First-principles data

Formula	Space group	System	Theory	Average volume per atom [Å³/atom]
Sn<sub>2</sub>SiGe<sub>2</sub>	R3m	biaxially strained by -1.2% in the (0001) plane	r²SCAN	26.5